Within harmonic transition-state theory on RPBE//rev-vdW-DF2, the reaction CoCl2* + Si* → CoCl* + SiCl* on Co/Si-terminated CoSi(100) precovered with 13.7 Si per nm² (1.17 nm² cell) (remark: the surface itself rearranges; the layer rearranges into a higher form than its reference, and a lower one may exist; the barrier may be too high, as the path starts above the reactants' lowest state; a lower path, on which other bonds change too, may exist; the path may rise further; the barrier may be too low, as DFT didn't follow the whole path; only an estimate, as no saddle converged) is found to have a base-10 logarithm of the per-site reverse rate constant in s⁻¹ at 300 °C and unit coverages of -5.5.
Within DFT-PBEsol, the NbOI$_{2}$ monolayer (NbOI$_{2}$ structure type) (at -1% biaxial strain, in a form with no polar shift, on the polar form's lattice) (remark: not checked against measurements; it has no polar well) is found to have a relative energy vs. the polar state of 0.0 meV per 8-atom cell.
Within harmonic transition-state theory on r²SCAN+rVV10//rev-vdW-DF2, the reaction Ru(Me-amd)2(CO)2* → Ru(CH3NC(CH3)NCH2)(Me-amd)(CO)2* + H* on Ru(10-15) precovered with 1.8 Me-amd per nm² (1.69 nm² cell, Me-amd: N,N'-dimethylacetamidinate) (remark: the same calculation in rev-vdW-DF2 missed its lab check on clean surfaces' barriers; may be too fast, as any rise to the separated fragments isn't counted) is found to have a log10 k$_{fwd}$ (s⁻¹) at 200 °C of 6.8, a log10 k$_{fwd}$ (s⁻¹) at 300 °C of 8.0, a log10 k$_{fwd}$ (s⁻¹) at 400 °C of 8.8 and a log₁₀ of the reaction probability per gas-surface collision at 300 °C, without blocking by the layer of 0.0.
The band of the symmetric C-H stretch of CH3 bonded to C (2 modes per cell) at the reacting site before the step O-H* + O-SiH2(NEt2)* → (O)2SiH2* + HNEt2 (earlier: SiH2(NEt2)2 binds at O-H and loses NEt2 as HNEt2) on amorphous InGaZnO$_{4}$ with a surface OH density of 6.9 nm⁻² (1.2 nm² cell) was studied in rev-vdW-DF2 (remark: not checked against measurements; one small patch, and a learned potential made the glass), where its IR intensity per cell with the field normal to the surface equals 9.3 km/mol.
the gas-phase oxidative addition Ru(PhEt) + Cl2 → Ru(PhEt)Cl2 (PhEt: ethylbenzene) was studied in PW6B95-D3(BJ)//ωB97X-D3(BJ) (ωB97X-V for some structures) (remark: the same calculation in ωB97M-V missed its lab check on transition metals' reaction enthalpies), where its ΔH$_{r}$(T = 298 K) equals -503.8 kJ mol⁻¹.
Within ωB97X-D3(BJ), the transition state of the gas-phase ligand exchange ReF6 + SiH2Cl2 → ReClF5 + SiH2ClF (doublet path) is found to have a forming Si–F bond length of 1.80 Å and a Mayer bond order of the developing silicon–fluorine bond of 0.59.
Within r²SCAN on HSE06 geometries, N on O's site next to Sr on Hf's site in HfZrO4 (Pc) (polar orthorhombic phase, Hf and Zr in alternate (001) planes, charge 0, spin 1/2, on the O site with 2 Hf and 1 Zr at a mean 2.11 Å, about C1 symmetry, nucleus: Zr with 6 O at 1.99 to 2.26 Å and 1 N at 2.19 Å, 2.19 Å from the atom with the most spin) (remark: the isotropic part lacks core polarization; in a test radical the isotropic part was over 25% off the all-electron value) is found to have an axial hyperfine parameter b of ⁹¹Zr (defined by A∥ = a + 2b) of 0.56 MHz.
rutile TiO2 with 2 Y for Ti and 1 O vacancy in 8 formula units (lowest arrangement found, (110) film clamped to the lattice of IrO2, space group P1, the ideal rutile cell's axes a ≤ b) was studied in DFT (LDA) (remark: not checked against measurements; the rutile cell may be better seen as another phase, as it has trigonal-prismatic sites; the rutile cell is partly reconstructed; for one orientation of the dopants; the film keeps a shear from its dopants' order), where its a-axis lattice constant equals 4.334 Å, its cell length b equals 4.823 Å and its unit cell parameter c equals 3.145 Å.
Within r²SCAN+rVV10, a Ru atom (in O3Ru; bonded to 3 O, and to Si and 2 Ge of the surface) of reacted RuO4 (split into ORu (on Ge and Si), 2 × O (on Ge and Si) and O (on Si)) on clean Si$_{0.5}$Ge$_{0.5}$(100)-p(2×2) with buckled dimers (coverage 0.82 per nm²) (remark: one random arrangement of the alloy; other products may be lower) is found to have a shortest Ru–O bond length of 2.01 Å, a longest Ru–O bond length of 2.34 Å, a distance from adsorbate Ru to the bonded surface Si atom of 2.23 Å, a closest Ru–Ge contact distance to the surface of 2.50 Å, a longest Ru–Ge bond length to the surface of 2.51 Å and a vertical distance above the highest heavy atom of the adsorbate-free surface of -1.0 Å.
Ag at an interstitial site in corundum (Al$_{2}$O$_{3}$) (net spin 0 μB at charge +1 and 1 μB at charge 0) was studied in DD-r²SCAN (remark: the same atoms are lower as another defect; one charge is never the lowest (negative U)), where its (+/0) thermodynamic transition level above the valence band edge equals 7.99 eV and its (+/0) thermodynamic transition level below the conduction band edge equals 2.15 eV.
Within DFT (r2SCAN), an In atom (bonded to 6 O; 3.98 Å from the defect) at interstitial H (charge -1; as a hydroxyl; nearest metals In at 2.5 Å, In at 2.5 Å, Ga at 2.5 Å, Ga at 2.6 Å and In at 2.6 Å) in amorphous In-Ga oxide (In:Ga = 1:2) (remark: not checked against measurements; a learned potential made the glass; metals trap two of the electrons, and in HSE06 such forms are almost never as stable as charge +1; without the cell's charged background, about 0.2 eV higher per unit of positive charge; with the core hole its sign may differ) is found to have an initial-state In 1s core-level binding energy shift relative to the In average in the defect-free film of -0.28 eV and an initial-state indium 1s core-electron binding energy minus that of the same atom without the defect of -0.07 eV.
an additional tantalum atom in the amorphous W$_{36}$Si$_{14}$N$_{50}$ matrix (relaxed from the largest voids, mean over sites) was studied in PBEsol on r²SCAN geometries (remark: not checked against measurements; a learned potential made the glass; the glass settled further at some sites), where its dissolution energy relative to bulk Ta equals -1.61 eV.
outward diffusion of F at the Al-terminated NiAl(100) surface (the most weakly bound atom of an adsorbed layer of 4.5 F atoms/nm² (3 per cell), with the others left on the surface, from its most stable site 2.15 to 4.3 Å deep to that up to 2.15 Å deep) was studied in BEEF-vdW + harmonic transition-state theory on rescaled rev-vdW-DF2 geometries and vibrations (remark: not checked against measurements), where its log₁₀[k(200 °C)/s⁻¹] equals 11.3, its log₁₀[k(300 °C)/s⁻¹] equals 11.5 and its log₁₀[k(400 °C)/s⁻¹] equals 11.7.
Within optB88-vdW//rev-vdW-DF2, AlH(CH3) adsorbed on Al-terminated RuAl(100) precovered with 11.2 CO per nm² (1.07 nm² cell) (remark: the same calculation in rev-vdW-DF2 missed its lab check on clean surfaces; the layer rearranges into a higher form than its reference, and a lower one may exist; an adsorbed state may be short-lived; it binds differently on the clean surface) is found to have a change in adsorption energy relative to the clean surface (positive = weaker binding) of 0.62 eV.
Ru on Ga's site in wurtzite GaN (P63mc) (charge +2, spin 1/2, about Cs symmetry, nucleus: N with 1 Ru at 1.93 Å and 3 Ga at 2.02 to 2.03 Å, 1.93 Å from the atom with the most spin) was studied in hybrid DFT (HSE06), where its a$_{iso}$(¹⁴N) equals 0.59 MHz, its dipolar hyperfine coupling T of ¹⁴N (A∥ = A$_{iso}$ + 2T) equals 4.19 MHz, its C$_{Q}$(¹⁴N) equals 1.71 MHz, its asymmetry parameter of the electric-field-gradient (EFG) tensor equals 0.70, its Voronoi atomic spin population ρ equals 0.057 electrons and its s contribution to the site's PAW-sphere spin magnetisation equals 0.001 electrons.
Within rev-vdW-DF2, Al(acac)I adsorbed on Al/Cu-terminated η2-CuAl(001) (axes b < c < a) (acac: acetylacetonate) is found to have a shortest Al-Cu distance (adsorbate Al, surface Cu) of 2.36 Å, a shortest Al_ads–Al_surf distance of 2.83 Å, a shortest O-Al distance (adsorbate O, surface Al) of 1.88 Å, a shortest C-Al distance (adsorbate C, surface Al) of 2.11 Å, a longest C-C bond length in the adsorbate of 1.52 Å and a max. Al-O bond length (adsorbate) of 1.86 Å.
Within optB88-vdW//rev-vdW-DF2, the reaction MoCl$_{4}$* + SiH$_{3}$* → MoCl$_{3}$* + SiH$_{3}$Cl* on the Si-terminated Mo$_{5}$Si$_{3}$(110) surface (remark: the same calculation in rev-vdW-DF2 missed its lab check; a bond is so stretched that an adsorbate may be little more than its pieces; the barrier may be far too high, as the path may not begin at the reactant's lowest pose; the path may not begin at the reactant's pose) is found to have a transition-state energy relative to the separately adsorbed reactants of 1.35 eV.
Within harmonic transition-state theory on rev-vdW-DF2, the reaction Co(CH2CHCH2)(CO)3* → Co(CO)3* + CH2CHCH2* on Si-terminated CoSi2(111) precovered with 6.1 Co per nm² (1.49 nm² cell) (remark: this method missed its lab check on clean surfaces' barriers; the barrier may be far too high, as the path may not begin at the reactant's lowest pose; a lower path, on which other bonds change too, may exist; only an estimate, as no saddle converged; may be too fast, as any rise to the separated fragments isn't counted) is found to have a log10 of the reactive sticking probability at 300 °C of 0.0.
Within HSE06-D3(BJ)//r²SCAN+rVV10, the reaction O-InMe2* + OH → O-InMe(OH)* + Me (ligand's substitution by a radical; following O-H* + InMe3 → O-InMe2* + CH4; the grafted In is bonded to one O and one OH of the surface) on hydroxylated (111) surface of bixbyite-type In$_{2}$O$_{3}$, bearing 3.4 bridging OH groups per square nanometre (1.78 nm² cell) (remark: not checked against measurements; other bonds change too) is found to have a reaction energy with both reactants and products at infinite separation of -0.99 eV and a desorption energy of the gaseous product of 0.19 eV.
Within RPBE, ruthenium at the coincidence-lattice interface of rhodium (111) with the tantalum-terminated (0001) face of WC-type TaN (one solute atom per 1.00 nm², matched at 16:13 surface cells, rotated by 13.9°, TaN strained by 1.5% and 1.5%) (remark: the same calculation in r2SCAN missed its lab check; an idealized interface, with no sites tried inside the TaN; the conductor would break within itself first) is found to have a Rice-Wang change in cleavage work per impurity atom (negative when embrittling), impurity left on the Rh side of the cleaved interface of -0.17 eV.
Within DD-PBE0 on HSE06 geometries, a Se substitutional paired with a S substitutional in Si (charge +1, spin 1/2, about C3v symmetry, nucleus: Si with 4 Si at 2.35 to 2.36 Å, 3.86 Å from the atom with the most spin, mean of 3 alike) (remark: probably depends on the cell's size; sensitive to the k-mesh; the isotropic part lacks core polarization) is found to have an A$_{iso}$(²⁹Si) of -13.8 MHz and an A$_{dip}$(²⁹Si) (A∥ = A$_{iso}$ + 2A_dip) of -0.41 MHz.
Within r²SCAN with semicore states, an O atom (bonded to 2 Ga and 1 Zn at 1.83 to 1.94 Å) in amorphous In-Ga-Zn oxide (In:Ga:Zn = 1:1:2) (defect-free, quenched sample 8) (remark: such values missed their lab check; a learned potential made the glass) is found to have an electric quadrupole coupling constant C_Q of the O-17 nucleus of 5.75 MHz.
Within ωB97X-D3(BJ), the reactant complex of the gas-phase oxidative addition Rh(Me-amd)(CO)2 + SiH2Cl2 → RhH(Me-amd)(SiHCl2)(CO)2 (singlet; Me-amd: N,N'-dimethylacetamidinate) is found to have a Si–H distance (bond broken in the reaction) of 1.47 Å, a MBO(Si–H) for the bond broken during the reaction of 0.93, a r_Rh–Si (bond formed during the reaction) of 3.56 Å, a Mayer bond order of the Rh–Si bond formed in the reaction of 0.03, a r_Rh–H (bond formed during the reaction) of 2.93 Å and a Mayer bond order of the Rh–H bond formed in the reaction of 0.00.
Vacancy-mediated Sb diffusion in RuTi (Pm$\bar{3}$m) (on Ru's site, paired with a vacancy of Ru) was studied in optB86b-vdW on r²SCAN geometries (remark: not checked against measurements; a structure wasn't relaxed in its final electronic state; an upper bound; activation energies built on it missed their lab check), where its E$_{m}$ (3D) equals 4.06 eV and its highest saddle-point energy for solute jumps, relative to the most stable solute–vacancy pair equals 1.41 eV.